DFT results

1. Sc2InGa3N6 in P-3m1, trigonal, at the lattice parameters of Sc2InAl3N6: GAM computed band gap E_g 1.54 eV
2. Mg2RhIn3 in R-3m, rhombohedral: rev-vdW-DF2 computed band gap E_g 0.00 eV